Within r2SCAN+rVV10, AgInSe3Zr (P21/m) is found to have a hydrostatic pressure coefficient of the energy gap of -125 meV/GPa, a calculated bandgap volume deformation potential αV of 4.65 eV, a calculated logarithmic volume derivative of the minimum direct bandgap of 4.08 eV and a B of 37.1 GPa.
Within r2SCAN meta-GGA, BaNb2O11P2 (R-3c) is found to have a hydrostatic pressure coefficient of the energy gap of 69.2 meV/GPa, a calculated bandgap volume deformation potential αV of -3.20 eV, a calculated logarithmic volume derivative of the minimum direct bandgap of -3.20 eV and a B of 46.3 GPa.
Nb2O6Sr (P-31m) was studied in r2SCAN meta-GGA, where its hydrostatic pressure coefficient of the energy gap equals 3.2 meV/GPa, its calculated bandgap volume deformation potential αV equals -0.28 eV, its calculated logarithmic volume derivative of the minimum direct bandgap equals -0.64 eV and its B equals 87.1 GPa.
AlCoO6Te (C2/c) was studied in r2SCAN+U, where its hydrostatic pressure coefficient of the energy gap equals 16.0 meV/GPa, its calculated bandgap volume deformation potential αV equals -2.95 eV, its calculated logarithmic volume derivative of the minimum direct bandgap equals -2.95 eV, its relative change in magnetic moment per unit volumetric strain, (dM/M)/(dV/V) equals -0.04 and its B equals 184 GPa.
half-Heusler BiLuNi (F-43m) was studied in r2SCAN meta-GGA, where its hydrostatic pressure coefficient of the energy gap equals 2.9 meV/GPa, its calculated bandgap volume deformation potential αV equals -0.27 eV, its calculated logarithmic volume derivative of the minimum direct bandgap equals -8.61 eV and its B equals 93.3 GPa.
Ba3MoO9Zr2 (C2/m) was studied in r2SCAN+U, where its hydrostatic pressure coefficient of the energy gap equals -10.6 meV/GPa, its calculated bandgap volume deformation potential αV equals 1.76 eV, its calculated logarithmic volume derivative of the minimum direct bandgap equals 1.73 eV, its relative change in magnetic moment per unit volumetric strain, (dM/M)/(dV/V) equals 0.32 and its B equals 166 GPa.
Within r2SCAN meta-GGA, barite-type BaBeF4 is found to have a hydrostatic pressure coefficient of the energy gap of 101 meV/GPa, a calculated bandgap volume deformation potential αV of -6.08 eV, a calculated logarithmic volume derivative of the minimum direct bandgap of -5.80 eV and a B of 60.2 GPa.
La2S5Sn (Pbam) was studied in r2SCAN meta-GGA, where its hydrostatic pressure coefficient of the energy gap equals -4.5 meV/GPa, its calculated bandgap volume deformation potential αV equals 0.34 eV, its calculated logarithmic volume derivative of the minimum direct bandgap equals -0.01 eV and its B equals 76.8 GPa.
Within r2SCAN+U, CrO8P2V (P1) is found to have a hydrostatic pressure coefficient of the energy gap of 35.0 meV/GPa, a calculated bandgap volume deformation potential αV of -5.63 eV, a calculated logarithmic volume derivative of the minimum direct bandgap of -5.78 eV, a relative change in magnetic moment per unit volumetric strain, (dM/M)/(dV/V) of 0.27 and a B of 161 GPa.
Within r2SCAN meta-GGA, Tl2Cr2O7 (P-1) is found to have a hydrostatic pressure coefficient of the energy gap of -169 meV/GPa, a calculated bandgap volume deformation potential αV of 3.33 eV, a calculated logarithmic volume derivative of the minimum direct bandgap of 3.30 eV and a B of 19.7 GPa.
Within r2SCAN+rVV10, C12H12CdCl2N2O2 (P-1) is found to have a hydrostatic pressure coefficient of the energy gap of -155 meV/GPa, a calculated bandgap volume deformation potential αV of 3.35 eV, a calculated logarithmic volume derivative of the minimum direct bandgap of 1.68 eV and a B of 21.6 GPa.
spinel C4HgN4Rb2 was studied in r2SCAN+rVV10, where its hydrostatic pressure coefficient of the energy gap equals -46.1 meV/GPa, its calculated bandgap volume deformation potential αV equals 0.80 eV, its calculated logarithmic volume derivative of the minimum direct bandgap equals 0.90 eV and its B equals 17.4 GPa.
Within r2SCAN+rVV10, C6H11BrN2O (P-1) is found to have a hydrostatic pressure coefficient of the energy gap of -202 meV/GPa, a calculated bandgap volume deformation potential αV of 2.54 eV, a calculated logarithmic volume derivative of the minimum direct bandgap of 1.62 eV and a B of 12.6 GPa.
Within r2SCAN+rVV10, BrI2Tl3 (Immm) is found to have a hydrostatic pressure coefficient of the energy gap of -200 meV/GPa, a calculated bandgap volume deformation potential αV of 3.87 eV, a calculated logarithmic volume derivative of the minimum direct bandgap of 3.62 eV and a B of 19.4 GPa.
Within r2SCAN+U, Ca2FMoO4 (C2/m) is found to have a hydrostatic pressure coefficient of the energy gap of -9.2 meV/GPa, a calculated bandgap volume deformation potential αV of 0.94 eV, a relative change in magnetic moment per unit volumetric strain, (dM/M)/(dV/V) of 0.08 and a B of 102 GPa.
Cl3KTc (C2/c) was studied in r2SCAN+rVV10, where its hydrostatic pressure coefficient of the energy gap equals -81.3 meV/GPa, its calculated bandgap volume deformation potential αV equals 1.68 eV, its calculated logarithmic volume derivative of the minimum direct bandgap equals 1.68 eV and its B equals 20.7 GPa.
Within r2SCAN meta-GGA, Na3O11P3Th (P-1) is found to have a hydrostatic pressure coefficient of the energy gap of 48.5 meV/GPa, a calculated bandgap volume deformation potential αV of -3.23 eV, a calculated logarithmic volume derivative of the minimum direct bandgap of -3.28 eV and a B of 66.7 GPa.
BaMoO6Sb (P312) was studied in r2SCAN+U, where its hydrostatic pressure coefficient of the energy gap equals 2.9 meV/GPa, its calculated bandgap volume deformation potential αV equals -0.23 eV, its calculated logarithmic volume derivative of the minimum direct bandgap equals -0.44 eV, its relative change in magnetic moment per unit volumetric strain, (dM/M)/(dV/V) equals 0.10 and its B equals 78.0 GPa.
kotoite-type B2Cd3O6 was studied in r2SCAN meta-GGA, where its hydrostatic pressure coefficient of the energy gap equals 29.3 meV/GPa, its calculated bandgap volume deformation potential αV equals -3.71 eV, its calculated logarithmic volume derivative of the minimum direct bandgap equals -3.71 eV and its B equals 127 GPa.
CaO6TeZn2 (R3) was studied in r2SCAN meta-GGA, where its hydrostatic pressure coefficient of the energy gap equals 31.9 meV/GPa, its calculated bandgap volume deformation potential αV equals -4.30 eV, its calculated logarithmic volume derivative of the minimum direct bandgap equals -4.38 eV and its B equals 135 GPa.
La10Se19 (P42/n) was studied in r2SCAN+rVV10, where its hydrostatic pressure coefficient of the energy gap equals -36.4 meV/GPa, its calculated bandgap volume deformation potential αV equals 2.53 eV, its calculated logarithmic volume derivative of the minimum direct bandgap equals 1.99 eV and its B equals 69.6 GPa.
BiSe2 (C2/m) was studied in r2SCAN+rVV10, where its hydrostatic pressure coefficient of the energy gap equals -78.8 meV/GPa, its calculated bandgap volume deformation potential αV equals 2.42 eV, its calculated logarithmic volume derivative of the minimum direct bandgap equals 2.61 eV and its B equals 30.6 GPa.
Within r2SCAN+U, CrF6Ta (Fm-3m) is found to have a hydrostatic pressure coefficient of the energy gap of -103 meV/GPa, a calculated bandgap volume deformation potential αV of 3.38 eV, a calculated logarithmic volume derivative of the minimum direct bandgap of 3.38 eV, a relative change in magnetic moment per unit volumetric strain, (dM/M)/(dV/V) of 0.17 and a B of 32.8 GPa.
Br4K2RbTl (P2/m) was studied in r2SCAN+rVV10, where its hydrostatic pressure coefficient of the energy gap equals -23.4 meV/GPa, its calculated bandgap volume deformation potential αV equals 0.42 eV, its calculated logarithmic volume derivative of the minimum direct bandgap equals 0.33 eV and its B equals 18.2 GPa.
Within r2SCAN meta-GGA, Se4V2Zr (Cm) is found to have a hydrostatic pressure coefficient of the energy gap of -19.0 meV/GPa, a calculated bandgap volume deformation potential αV of 1.22 eV, a calculated logarithmic volume derivative of the minimum direct bandgap of 0.91 eV, a relative change in magnetic moment per unit volumetric strain, (dM/M)/(dV/V) of 0.44 and a B of 64.5 GPa.
N2O11Sr2Ti6 (Cm) was studied in r2SCAN meta-GGA, where its hydrostatic pressure coefficient of the energy gap equals -2.7 meV/GPa, its calculated bandgap volume deformation potential αV equals 0.37 eV, its calculated logarithmic volume derivative of the minimum direct bandgap equals 0.21 eV and its B equals 138 GPa.
Within r2SCAN meta-GGA, Ca2OsH6 (Fm-3m) is found to have a hydrostatic pressure coefficient of the energy gap of 25.7 meV/GPa, a calculated bandgap volume deformation potential αV of -1.63 eV, a calculated logarithmic volume derivative of the minimum direct bandgap of -1.66 eV and a B of 63.4 GPa.
Within r2SCAN meta-GGA, BaCuO4 (P-1) is found to have a hydrostatic pressure coefficient of the energy gap of -27.5 meV/GPa, a calculated bandgap volume deformation potential αV of 1.23 eV, a calculated logarithmic volume derivative of the minimum direct bandgap of 1.15 eV, a relative change in magnetic moment per unit volumetric strain, (dM/M)/(dV/V) of 0.99 and a B of 44.8 GPa.
Ag3CuS2 (P1) was studied in r2SCAN meta-GGA, where its hydrostatic pressure coefficient of the energy gap equals -31.6 meV/GPa, its calculated bandgap volume deformation potential αV equals 0.65 eV and its B equals 20.6 GPa.
Within r2SCAN meta-GGA, O2PtRb (Cmcm) is found to have a hydrostatic pressure coefficient of the energy gap of 5.5 meV/GPa, a calculated bandgap volume deformation potential αV of -0.11 eV, a calculated logarithmic volume derivative of the minimum direct bandgap of -0.09 eV, a relative change in magnetic moment per unit volumetric strain, (dM/M)/(dV/V) of 0.10 and a B of 19.4 GPa.
F5Mn (P21) was studied in r2SCAN+U+rVV10, where its hydrostatic pressure coefficient of the energy gap equals -102 meV/GPa, its calculated bandgap volume deformation potential αV equals 1.53 eV, its calculated logarithmic volume derivative of the minimum direct bandgap equals 1.53 eV, its relative change in magnetic moment per unit volumetric strain, (dM/M)/(dV/V) equals -0.29 and its B equals 15.0 GPa.
Within r2SCAN+rVV10, CsGaS2-mC16 (C2/c) is found to have a hydrostatic pressure coefficient of the energy gap of 19.8 meV/GPa, a calculated bandgap volume deformation potential αV of -0.34 eV, a calculated logarithmic volume derivative of the minimum direct bandgap of -2.80 eV and a B of 17.2 GPa.